Relaxed structures from a DFT study of these cases:
- an O vacancy with added NH near the interface of amorphous HfO2 on monolayer WS2
- an O vacancy near the interface of amorphous HfO2 on monolayer WS2

They can include metastable forms and reference structures, such as a clean host or a free molecule. Learned potentials proposed many of the starting structures, and made any amorphous part.

A periodic cell (H9Hf46NO95S32W16, charge +2), relaxed in HSE06+D3(BJ):
199
Lattice="12.6808 0 0 0 10.9819 0 0 0 19.6542" pbc="T T T"
S 9.597 3.987 1.542
S 11.197 6.73 1.535
S 1.695 1.256 1.645
S 4.845 1.27 1.61
S 7.986 1.252 1.557
S 11.198 1.252 1.564
S 0.12 3.99 1.57
S 3.27 4.003 1.643
S 6.395 4.005 1.597
S 1.7 6.736 1.595
S 7.978 6.744 1.564
S 0.12 9.494 1.554
S 3.281 9.483 1.595
S 6.41 9.492 1.605
S 9.605 9.492 1.568
S 4.822 6.755 1.65
W 0.078 0.314 3.142
W 6.43 0.342 3.147
W 9.589 0.347 3.093
W 8.01 3.087 3.103
W 11.19 3.095 3.103
W 0.091 5.82 3.112
W 9.588 5.828 3.08
W 1.682 8.572 3.132
W 8.01 8.567 3.12
W 11.21 8.562 3.085
W 3.294 0.31 3.163
W 1.674 3.108 3.181
W 4.847 3.085 3.184
W 3.259 5.831 3.188
W 6.428 5.831 3.157
W 4.843 8.577 3.178
S 11.145 1.272 4.641
S 9.597 4.01 4.643
S 11.162 6.725 4.619
S 9.621 9.473 4.619
S 1.693 1.212 4.663
S 4.861 1.245 4.721
S 8.026 1.27 4.662
S 0.061 4.013 4.686
S 6.461 3.998 4.7
S 1.645 6.75 4.697
S 4.858 6.745 4.729
S 8.038 6.743 4.673
S 0.089 9.463 4.66
S 3.248 9.471 4.715
S 6.454 9.49 4.706
S 3.261 4.006 4.751
N 1.698 1.057 6.241
H 0.786 0.648 6.495
H 11.162 8.008 6.743
H 8.916 10.007 6.698
H 8.872 3.495 7.143
O 11.973 7.897 7.242
O 11.82 10.795 7.188
O 11.828 2.623 7.397
H 6.155 5.526 7.432
O 9.045 10.691 7.357
Hf 10.519 1.224 7.495
O 6.642 6.359 7.535
O 3.339 6.655 7.613
O 5.177 4.027 7.838
O 8.767 2.889 7.889
O 1.189 4.915 7.943
O 4.178 9.91 7.854
O 1.801 9.909 8.002
Hf 2.949 0.701 8.248
O 5.037 1.232 8.179
Hf 3.38 4.77 8.224
O 2.612 2.808 8.345
O 10.962 4.989 8.416
Hf 12.45 6.223 8.36
Hf 12.575 9.563 8.517
Hf 6.474 2.724 8.645
Hf 3.099 8.321 8.599
O 7.407 9.012 8.551
Hf 0.572 3.044 8.685
Hf 5.887 10.36 8.773
O 1.057 7.74 9.011
O 7.394 0.78 9.197
O 0.865 1.123 9.246
Hf 7.048 7.06 9.28
O 10.387 0.704 9.394
Hf 9.005 10.036 9.422
O 8.994 6.428 9.464
O 5.09 7.981 9.528
O 10.62 8.842 9.46
O 7.347 4.467 9.596
Hf 9.474 4.409 9.674
O 3.075 0.264 10.239
O 3.546 5.244 10.175
O 11.174 3.204 10.44
O 12.153 6.452 10.379
O 5.859 2.591 10.52
O 0.945 3.786 10.528
O 0.357 9.778 10.495
O 2.884 8.232 10.698
O 5.727 10.595 10.71
O 8.559 2.724 10.944
O 8.366 8.548 10.882
Hf 10.093 7.332 10.977
O 6.311 6.25 11.105
Hf 1.124 0.588 11.215
Hf 0.761 7.925 11.198
Hf 10.268 1.61 11.27
Hf 4.421 6.947 11.271
O 8.808 10.98 11.279
Hf 7.032 1.112 11.393
O 10.197 5.306 11.413
Hf 6.686 4.211 11.605
Hf 2.708 4.043 11.714
Hf 12.156 4.688 11.728
Hf 3.979 10.266 11.809
O 1.41 5.616 12.046
O 11.556 8.195 12.112
O 12.002 0.868 12.192
O 1.953 2.203 12.301
O 4.777 4.267 12.388
O 5.045 8.601 12.417
O 2.064 10.333 12.504
Hf 8.207 9.349 12.775
O 4.559 0.691 12.957
O 6.84 2.477 12.996
O 8.077 4.754 13.036
O 9.218 7.437 13.013
O 1.429 7.979 13.055
O 7.071 10.922 13.145
O 9.755 1.778 13.244
O 3.673 6.569 13.181
O 12.312 3.605 13.39
O 9.911 9.884 13.5
O 12.121 6.188 13.72
O 2.645 4.155 13.759
Hf 11.102 0.446 14.14
Hf 1.682 6.184 14.083
Hf 10.992 8.01 14.084
Hf 1.292 2.599 14.258
Hf 8.491 3.096 14.271
O 5.946 6.03 14.256
Hf 4.955 7.827 14.319
Hf 5.846 0.97 14.43
Hf 7.99 6.354 14.422
O 7.107 8.378 14.363
Hf 1.547 9.531 14.405
Hf 4.559 4.575 14.515
O 12.192 9.68 14.496
O 1.693 0.583 14.756
O 3.482 9.134 14.871
O 4.705 2.563 15.134
O 9.942 6.258 15.169
Hf 11.5 4.853 15.263
O 12.391 1.789 15.381
O 10.143 3.326 15.446
O 0.863 4.625 15.412
O 1.213 7.636 15.42
O 7.467 1.865 15.503
O 7.771 4.601 15.521
O 3.341 5.914 15.539
O 5.644 10.378 15.641
O 10.125 0.605 15.816
O 9.931 8.774 15.883
O 2.2 2.65 16.174
O 5.178 7.893 16.362
O 11.913 6.555 16.537
O 7.788 7.022 16.489
O 5.219 4.562 16.619
Hf 6.981 8.978 16.595
O 1.585 9.718 16.704
Hf 1.233 0.758 16.798
Hf 3.822 9.551 16.879
Hf 11.168 2.125 17.071
Hf 4.182 2.509 17.121
O 8.02 10.588 17.132
O 11.75 4.105 17.225
Hf 10.102 7.188 17.15
Hf 7.151 5.136 17.341
Hf 0.751 7.782 17.317
O 12.002 0.177 17.444
O 3.289 0.587 17.352
Hf 1.153 4.039 17.371
Hf 10.194 10.243 17.369
Hf 7.7 1.62 17.479
Hf 3.729 6.033 17.503
O 3.006 7.959 17.848
O 5.765 1.629 17.917
O 1.565 5.977 17.923
O 11.545 8.525 17.98
O 0.491 2.251 18.069
O 7.78 3.496 18.129
O 3.192 4.046 18.09
O 9.678 1.317 18.207
O 5.584 9.546 18.154
O 9.098 5.726 18.256
O 8.905 8.603 18.284
O 5.621 6.142 18.528
H 5.756 10.435 18.492
H 9.478 4.936 18.647
H 5.783 6.913 19.076
H 8.828 8.48 19.231

A periodic cell (H9Hf46NO95S32W16, charge +1, net moment 1 μB), relaxed in HSE06+D3(BJ):
199
Lattice="12.6808 0 0 0 10.9819 0 0 0 19.6542" pbc="T T T"
S 1.436 1.48 1.528
S 4.593 1.484 1.52
S 7.762 1.478 1.495
S 10.959 1.481 1.524
S 3.014 4.226 1.539
S 6.178 4.221 1.51
S 9.369 4.203 1.508
S 12.54 4.21 1.513
S 1.441 6.966 1.503
S 4.586 6.99 1.539
S 7.758 6.963 1.491
S 10.95 6.95 1.478
S 3.029 9.728 1.51
S 6.179 9.724 1.52
S 9.364 9.732 1.496
S 12.55 9.729 1.482
W 9.351 0.569 3.045
W 7.77 3.308 3.048
W 9.351 6.05 3.032
W 12.534 6.049 3.048
W 1.439 8.799 3.045
W 7.769 8.794 3.04
W 10.963 8.792 3.015
W 3.017 0.565 3.076
W 6.189 0.566 3.063
W 12.534 0.551 3.072
W 1.433 3.308 3.086
W 4.607 3.312 3.072
W 10.951 3.312 3.072
W 3.016 6.064 3.077
W 6.185 6.056 3.06
W 4.604 8.811 3.077
S 1.428 1.469 4.627
S 4.613 1.476 4.615
S 7.771 1.484 4.605
S 10.921 1.466 4.611
S 3.027 4.239 4.626
S 6.199 4.23 4.61
S 9.35 4.233 4.603
S 12.526 4.239 4.621
S 1.426 6.976 4.611
S 4.611 6.976 4.623
S 7.778 6.971 4.595
S 10.928 6.967 4.564
S 3.009 9.71 4.619
S 6.204 9.714 4.618
S 9.372 9.688 4.55
S 12.535 9.684 4.583
H 3.19 2.459 6.49
H 9.01 10.088 6.694
H 11.264 7.418 6.891
N 2.51 2.098 7.153
H 8.989 3.393 7.163
O 11.83 10.643 7.269
O 12.026 2.545 7.396
H 6.249 5.406 7.417
O 12.1 7.501 7.359
O 9.092 10.761 7.372
Hf 10.658 1.185 7.566
O 6.663 6.267 7.562
O 3.573 6.613 7.627
O 1.52 4.762 7.668
O 5.22 3.828 7.791
O 8.923 2.791 7.918
O 4.24 9.751 7.885
O 1.85 9.737 7.977
O 5.076 1.05 8.283
Hf 3.532 4.751 8.301
Hf 3.042 0.408 8.399
O 10.954 4.979 8.372
Hf 12.571 9.272 8.412
Hf 0.93 2.908 8.476
O 7.505 8.951 8.512
Hf 0.023 5.841 8.594
Hf 6.506 2.566 8.684
Hf 3.186 8.177 8.673
Hf 5.927 10.178 8.885
O 1.223 7.51 9.093
O 7.422 0.656 9.261
O 1.073 1.086 9.27
Hf 7.142 7.015 9.271
O 10.649 8.812 9.414
Hf 9.05 10.028 9.425
O 10.416 0.696 9.457
O 2.894 3.161 9.545
O 9.04 6.391 9.461
O 7.417 4.334 9.566
Hf 9.552 4.372 9.635
O 5.238 8.035 9.595
O 0.498 4.257 9.938
O 3.644 5.503 10.185
O 3.127 0.122 10.364
O 0.376 9.703 10.357
O 5.882 2.507 10.546
O 12.14 6.531 10.484
O 11.059 3.168 10.616
O 3.006 8.239 10.79
O 5.731 10.531 10.812
O 8.403 8.514 10.875
O 8.497 2.619 11.047
Hf 10.155 7.319 10.968
O 6.442 6.175 11.089
Hf 1.118 0.487 11.209
Hf 0.811 7.946 11.206
Hf 4.569 6.925 11.331
O 8.82 10.903 11.326
Hf 10.252 1.541 11.352
O 10.198 5.315 11.402
Hf 7.048 1.038 11.456
Hf 2.906 3.94 11.486
Hf 6.8 4.125 11.582
Hf 12.133 4.661 11.701
Hf 3.998 10.138 11.918
O 1.477 5.349 11.999
O 1.758 2.262 12.095
O 11.581 8.247 12.146
O 11.999 0.737 12.21
O 4.84 4.227 12.297
O 5.19 8.549 12.507
O 2.006 10.194 12.492
Hf 8.221 9.266 12.791
O 9.235 7.368 13.014
O 4.499 0.591 13.084
O 6.811 2.404 13.064
O 8.145 4.648 13.061
O 1.462 7.837 13.051
O 3.718 6.513 13.168
O 7.088 10.844 13.199
O 9.768 1.666 13.324
O 12.264 3.533 13.391
O 12.137 6.102 13.645
O 9.911 9.801 13.55
O 2.764 3.97 13.693
Hf 1.761 6.032 14.008
Hf 11.012 7.917 14.083
Hf 11.143 0.333 14.165
Hf 1.292 2.557 14.166
O 5.988 5.923 14.212
Hf 8.502 2.994 14.312
Hf 8.023 6.258 14.426
Hf 4.996 7.712 14.363
O 7.149 8.284 14.416
Hf 1.567 9.407 14.407
Hf 5.87 0.863 14.48
Hf 4.613 4.436 14.476
O 12.215 9.557 14.557
O 1.668 0.502 14.681
O 3.53 9.072 14.84
O 4.762 2.472 15.166
Hf 11.533 4.751 15.196
O 9.967 6.151 15.156
O 0.911 4.521 15.33
O 12.412 1.728 15.37
O 1.329 7.495 15.39
O 10.154 3.247 15.478
O 7.782 4.508 15.537
O 3.402 5.782 15.493
O 7.494 1.761 15.56
O 5.677 10.267 15.693
O 10.159 0.509 15.839
O 9.922 8.679 15.904
O 2.232 2.554 16.122
O 11.959 6.506 16.433
O 5.203 7.772 16.385
O 7.815 6.912 16.504
O 5.256 4.481 16.619
Hf 7.036 8.872 16.618
Hf 1.254 0.687 16.733
O 1.619 9.634 16.651
Hf 3.86 9.471 16.864
Hf 11.197 2.054 17.062
Hf 4.204 2.418 17.125
Hf 10.152 7.085 17.136
O 11.804 4.047 17.174
O 8.05 10.489 17.187
O 3.309 0.497 17.32
Hf 1.198 3.947 17.307
Hf 0.803 7.687 17.265
O 12.043 0.095 17.434
Hf 7.173 5.044 17.357
Hf 10.234 10.152 17.384
Hf 7.722 1.526 17.531
Hf 3.771 5.947 17.466
O 3.029 7.875 17.818
O 5.777 1.542 17.942
O 1.603 5.882 17.868
O 0.523 2.179 18.028
O 11.595 8.42 17.958
O 3.217 3.958 18.064
O 9.718 1.239 18.216
O 7.801 3.408 18.159
O 5.609 9.411 18.167
O 9.138 5.636 18.251
O 8.956 8.487 18.29
O 5.632 6.05 18.54
H 5.794 10.281 18.539
H 9.509 4.851 18.66
H 5.785 6.833 19.074
H 8.835 8.311 19.224

A periodic cell (H9Hf46NO95S32W16), relaxed in HSE06+D3(BJ):
199
Lattice="12.6808 0 0 0 10.9819 0 0 0 19.6542" pbc="T T T"
S 1.277 1.456 1.507
S 4.441 1.462 1.504
S 7.612 1.46 1.496
S 10.795 1.466 1.522
S 2.856 4.2 1.519
S 6.027 4.198 1.502
S 9.212 4.187 1.512
S 12.378 4.19 1.503
S 1.281 6.943 1.485
S 7.611 6.944 1.489
S 10.791 6.93 1.478
S 4.436 6.961 1.515
S 2.874 9.704 1.489
S 6.027 9.704 1.514
S 9.203 9.716 1.503
S 12.385 9.704 1.468
W 7.614 3.288 3.05
W 6.03 6.034 3.049
W 9.198 6.032 3.037
W 12.38 6.029 3.04
W 1.283 8.777 3.026
W 7.611 8.773 3.038
W 10.807 8.771 3.013
W 2.861 0.542 3.054
W 6.031 0.546 3.056
W 12.376 0.528 3.053
W 9.195 0.551 3.051
W 1.275 3.284 3.067
W 4.448 3.289 3.058
W 10.796 3.293 3.072
W 2.861 6.04 3.054
W 4.447 8.786 3.057
S 1.262 1.438 4.599
S 10.776 1.445 4.608
S 4.449 1.455 4.606
S 7.61 1.462 4.607
S 2.869 4.219 4.606
S 6.034 4.21 4.602
S 9.196 4.213 4.606
S 12.38 4.219 4.614
S 10.782 6.949 4.569
S 1.279 6.956 4.593
S 4.45 6.953 4.606
S 7.618 6.951 4.592
S 2.854 9.688 4.598
S 6.039 9.692 4.609
S 9.214 9.666 4.551
S 12.384 9.665 4.568
H 2.644 2.367 6.352
H 9.031 10.066 6.708
H 11.256 7.484 6.953
H 8.98 3.396 7.177
O 11.853 10.645 7.246
O 12.04 2.533 7.343
N 2.692 2.362 7.362
O 12.124 7.545 7.358
O 9.12 10.749 7.375
H 6.272 5.401 7.469
O 6.755 6.241 7.548
Hf 10.685 1.173 7.562
O 1.481 4.796 7.661
O 3.594 6.495 7.715
O 5.362 3.849 7.849
O 8.915 2.778 7.919
O 1.91 9.805 7.949
O 4.296 9.781 7.863
O 5.202 1.053 8.293
Hf 3.534 4.527 8.281
Hf 3.124 0.545 8.373
Hf 0.942 2.9 8.439
O 10.985 4.984 8.362
Hf 12.667 9.316 8.407
O 7.568 8.925 8.525
Hf 0.059 5.864 8.595
Hf 3.241 8.166 8.609
Hf 6.615 2.566 8.693
Hf 5.981 10.162 8.876
O 1.257 7.56 9.068
O 7.506 0.625 9.294
O 1.064 1.101 9.286
Hf 7.198 6.976 9.272
O 10.711 8.82 9.438
Hf 9.1 10.019 9.441
O 10.461 0.698 9.46
O 9.113 6.417 9.474
O 7.502 4.376 9.602
O 5.294 8.026 9.561
O 2.902 3.143 9.719
Hf 9.619 4.39 9.657
O 0.518 4.286 9.927
O 3.735 5.44 10.215
O 3.177 0.183 10.353
O 0.426 9.735 10.365
O 12.214 6.556 10.512
O 5.971 2.509 10.557
O 11.114 3.171 10.63
O 3.055 8.258 10.731
O 5.783 10.524 10.805
O 8.463 8.517 10.899
O 8.56 2.613 11.05
Hf 10.228 7.34 10.975
O 6.482 6.178 11.111
Hf 1.186 0.529 11.203
Hf 0.877 7.986 11.197
Hf 4.601 6.932 11.275
Hf 10.315 1.539 11.355
O 10.269 5.33 11.409
O 8.893 10.897 11.353
Hf 7.113 1.023 11.453
Hf 3.005 3.96 11.543
Hf 6.867 4.122 11.601
Hf 12.207 4.666 11.694
Hf 4.044 10.161 11.889
O 1.526 5.331 12.031
O 12.056 0.744 12.225
O 1.806 2.264 12.16
O 11.647 8.27 12.169
O 4.941 4.158 12.377
O 5.193 8.551 12.508
O 2.058 10.193 12.481
Hf 8.289 9.267 12.803
O 9.303 7.371 13.034
O 1.549 7.838 13.041
O 4.549 0.596 13.081
O 6.899 2.381 13.08
O 8.216 4.646 13.079
O 3.782 6.467 13.131
O 7.13 10.824 13.197
O 9.831 1.672 13.334
O 12.315 3.552 13.418
O 9.97 9.808 13.577
O 12.204 6.123 13.677
O 2.824 3.978 13.756
Hf 1.818 6.035 14.011
Hf 11.081 7.922 14.094
Hf 11.205 0.338 14.168
Hf 1.345 2.565 14.182
O 6.056 5.921 14.234
Hf 8.566 2.989 14.325
Hf 5.023 7.683 14.342
Hf 8.084 6.262 14.437
O 7.196 8.284 14.414
Hf 1.629 9.414 14.398
Hf 5.925 0.87 14.468
Hf 4.681 4.432 14.493
O 12.28 9.566 14.571
O 1.732 0.503 14.695
O 3.582 9.066 14.852
O 4.825 2.469 15.189
Hf 11.595 4.754 15.206
O 10.027 6.15 15.176
O 12.47 1.724 15.388
O 0.973 4.533 15.358
O 1.371 7.507 15.388
O 10.216 3.245 15.498
O 3.489 5.842 15.487
O 7.552 1.759 15.575
O 7.844 4.51 15.554
O 5.729 10.292 15.703
O 10.218 0.51 15.848
O 9.988 8.678 15.917
O 2.289 2.551 16.147
O 5.262 7.785 16.373
O 12.021 6.496 16.463
O 7.874 6.923 16.516
O 5.314 4.487 16.639
Hf 7.08 8.878 16.591
Hf 1.309 0.684 16.744
O 1.679 9.636 16.661
Hf 3.918 9.474 16.862
Hf 11.252 2.055 17.071
Hf 4.259 2.411 17.142
Hf 10.217 7.085 17.149
O 11.861 4.044 17.192
O 8.104 10.48 17.204
O 3.364 0.496 17.338
Hf 1.255 3.947 17.324
Hf 0.866 7.69 17.267
Hf 7.229 5.05 17.364
Hf 10.293 10.151 17.386
O 12.098 0.097 17.454
Hf 7.772 1.521 17.541
Hf 3.832 5.957 17.469
O 3.091 7.881 17.826
O 1.673 5.885 17.875
O 5.83 1.537 17.97
O 0.58 2.178 18.045
O 11.671 8.424 17.964
O 3.281 3.963 18.073
O 9.766 1.245 18.223
O 7.841 3.409 18.171
O 5.671 9.402 18.164
O 9.197 5.63 18.258
O 9.054 8.486 18.316
O 5.692 6.083 18.546
H 5.86 10.271 18.535
H 9.568 4.835 18.645
H 5.854 6.902 19.021
H 8.954 8.333 19.255

A periodic cell (H9Hf46NO95S32W16, charge +4), relaxed in HSE06+D3(BJ):
199
Lattice="12.6808 0 0 0 10.9819 0 0 0 19.6542" pbc="T T T"
S 7.981 1.309 1.538
S 11.196 1.302 1.543
S 9.601 4.044 1.533
S 7.977 6.805 1.544
S 11.193 6.805 1.526
S 4.823 1.337 1.608
S 0.108 4.066 1.55
S 6.387 4.071 1.571
S 1.685 6.817 1.588
S 4.81 6.824 1.626
S 3.265 9.547 1.581
S 0.103 9.587 1.561
S 6.407 9.556 1.58
S 9.601 9.557 1.552
S 1.686 1.325 1.679
S 3.232 4.059 1.652
W 0.041 0.407 3.144
W 6.427 0.396 3.13
W 9.588 0.409 3.083
W 7.997 3.147 3.081
W 11.206 3.147 3.093
W 0.081 5.893 3.113
W 6.417 5.898 3.13
W 9.587 5.894 3.066
W 8.003 8.632 3.101
W 11.2 8.635 3.083
W 1.687 8.651 3.131
W 3.291 0.355 3.183
W 1.603 3.187 3.196
W 4.858 3.155 3.17
W 3.246 5.909 3.175
W 4.846 8.649 3.161
S 8.016 1.333 4.644
S 11.134 1.329 4.645
S 9.595 4.064 4.623
S 11.146 6.801 4.614
S 9.606 9.539 4.611
S 4.88 1.312 4.717
S 0.026 4.095 4.702
S 3.251 4.085 4.729
S 6.466 4.072 4.677
S 1.641 6.829 4.694
S 4.856 6.814 4.71
S 8.029 6.806 4.65
S 0.076 9.547 4.657
S 3.255 9.514 4.728
S 6.456 9.552 4.692
S 1.83 1.302 4.75
N 1.876 1.321 6.255
H 8.939 10.05 6.724
H 11.035 7.482 7.058
H 4.809 3.079 7.156
H 8.91 3.419 7.184
O 11.706 10.657 7.187
O 11.827 2.59 7.281
H 6.346 5.476 7.274
O 11.937 7.559 7.378
O 8.973 10.762 7.365
O 6.584 6.363 7.543
Hf 10.534 1.176 7.558
O 5.205 3.833 7.622
O 1.373 4.883 7.596
O 3.435 6.704 7.601
O 4.146 9.925 7.827
O 8.823 2.807 7.928
O 1.743 9.887 7.956
O 5.109 1.192 8.17
Hf 3.369 4.843 8.18
Hf 2.952 0.66 8.275
O 2.797 2.803 8.275
Hf 0.722 2.999 8.356
O 10.937 4.984 8.433
Hf 12.492 9.356 8.395
O 7.415 8.999 8.529
Hf 12.62 5.957 8.6
Hf 3.073 8.352 8.595
Hf 6.629 2.553 8.754
Hf 5.85 10.268 8.815
O 1.105 7.644 9.034
O 0.956 1.236 9.229
O 7.395 0.706 9.259
Hf 7.061 7.064 9.28
O 10.367 0.692 9.449
O 10.579 8.826 9.43
Hf 8.98 10.03 9.448
O 7.322 4.402 9.541
O 8.963 6.416 9.482
O 5.114 8.098 9.515
Hf 9.483 4.408 9.682
O 0.593 4.236 9.933
O 3.56 5.242 10.128
O 3.061 0.227 10.242
O 0.284 9.816 10.336
O 5.83 2.539 10.542
O 12.125 6.545 10.516
O 11.044 3.196 10.587
O 2.88 8.277 10.686
O 5.676 10.585 10.748
O 8.329 8.53 10.883
O 8.446 2.67 10.953
Hf 10.092 7.345 10.994
O 6.278 6.21 11.051
Hf 1.046 0.579 11.155
Hf 4.42 7.004 11.24
Hf 0.711 8.057 11.201
Hf 10.204 1.577 11.333
O 8.754 10.94 11.327
O 10.166 5.336 11.414
Hf 6.98 1.062 11.484
Hf 6.709 4.172 11.599
Hf 2.854 4.033 11.743
Hf 12.107 4.668 11.692
Hf 3.935 10.252 11.844
O 1.408 5.392 12.049
O 1.777 2.346 12.076
O 11.513 8.309 12.138
O 11.964 0.826 12.201
O 4.809 4.178 12.406
O 5.016 8.577 12.436
O 1.954 10.29 12.434
Hf 8.172 9.309 12.8
O 4.493 0.688 12.995
O 6.8 2.439 13.046
O 8.071 4.708 13.042
O 9.192 7.417 13.02
O 1.425 7.92 13.019
O 3.634 6.487 13.062
O 7.011 10.864 13.199
O 9.703 1.733 13.288
O 12.231 3.583 13.394
O 9.856 9.863 13.556
O 12.091 6.172 13.663
O 2.704 4.044 13.782
Hf 1.671 6.127 14.038
Hf 10.965 7.983 14.105
Hf 11.07 0.404 14.167
Hf 1.226 2.597 14.217
O 5.925 5.974 14.206
Hf 8.452 3.059 14.317
Hf 4.886 7.73 14.321
Hf 7.958 6.322 14.427
O 7.051 8.332 14.374
Hf 1.516 9.499 14.382
Hf 5.808 0.93 14.478
O 12.165 9.642 14.533
Hf 4.588 4.497 14.552
O 1.635 0.579 14.68
O 3.47 9.137 14.817
O 4.694 2.511 15.196
Hf 11.472 4.821 15.212
O 9.902 6.208 15.163
O 12.358 1.782 15.388
O 0.851 4.595 15.357
O 1.242 7.596 15.373
O 7.428 1.822 15.547
O 10.104 3.303 15.472
O 7.706 4.57 15.532
O 3.382 5.943 15.459
O 5.599 10.365 15.708
O 10.096 0.583 15.841
O 9.882 8.741 15.9
O 2.156 2.617 16.148
O 5.135 7.853 16.345
O 11.896 6.581 16.43
O 7.752 6.986 16.494
O 5.187 4.554 16.629
Hf 6.954 8.941 16.591
O 1.563 9.704 16.637
Hf 1.185 0.746 16.759
Hf 3.797 9.539 16.85
Hf 11.13 2.116 17.079
Hf 10.089 7.15 17.142
Hf 4.136 2.461 17.16
O 11.732 4.113 17.192
O 7.986 10.547 17.172
Hf 1.126 4.014 17.336
Hf 0.733 7.767 17.263
O 11.977 0.156 17.447
O 3.24 0.561 17.352
Hf 7.12 5.114 17.36
Hf 10.167 10.213 17.385
Hf 7.659 1.583 17.522
Hf 3.705 6.032 17.464
O 2.972 7.95 17.824
O 1.54 5.962 17.863
O 5.722 1.613 17.977
O 11.537 8.48 17.977
O 0.456 2.24 18.059
O 3.154 4.035 18.074
O 9.652 1.295 18.232
O 7.745 3.471 18.152
O 5.55 9.448 18.171
O 9.076 5.699 18.263
O 8.902 8.556 18.298
O 5.575 6.153 18.532
H 5.744 10.317 18.543
H 9.454 4.889 18.614
H 5.734 7.006 18.945
H 8.806 8.375 19.233
